First-principles data

Task: estimate the HSE06 on r²SCAN geometries result for interstitial Fe at the 90° Shockley partial in Si in Fd-3m (Burgers vector 1/6⟨112⟩, line along ⟨110⟩, glide plane (111), core structure: glide set, with the single-period reconstruction, one defect per 15.4 Å of line) (remark: the same calculation in r2SCAN missed its lab check; for the charge and state that HSE06 prefers; the clean core has a lower form, which was corrected for).
Answer: binding energy to the dislocation (positive if they attract, Fermi level 0.1 eV above the valence band) 0.26 eV and binding energy to the dislocation (positive if they attract, Fermi level 0.98 eV above the valence band) 0.22 eV